amorphous InGaZnO4, In atom (bonded to 6 O; 3.87 Å from the defect) at interstitial H (charge +1; as a hydroxyl; nearest metals Ga at 2.5 Å, Zn at 2.6 Å, Zn at 2.7 Å, In at 2.7 Å and Zn at 3.1 Å); HSE06 on r²SCAN geometries (remark: such values missed their lab check, which had only other elements; a learned potential made the glass); ¹¹⁵In NQCC (C_Q): -184 MHz